Simulation summary

Compound & Space group & Theory & Remark & Result \\
\hline
Sn₂S₃Se & P3m1, No. 156 & PET-OMAD-S+D3(BJ) (machine-learned potential) & - & volume 21.8 Å³/atom \\
La₂CrFeO₆ & Fm3̄m, No. 225 & PET-OMat-S (machine-learned potential) & not the ground state & shear modulus (Hill average) 87.15 GPa; Young's modulus (Hill average) 165.4 GPa; elastic constant C11 192.5 GPa; elastic constant C12 -21.27 GPa; elastic constant C44 76.00 GPa; Poisson's ratio (Hill average) -0.051 \\